hcp Ta [P6<sub>3</sub>/mmc] by ADP (force field) (remark: doubtful: it relaxed to a cell whose proportions differ from the given one's by over 8%) → structural energy difference ΔE relative to the bcc phase 148.9 meV atom⁻¹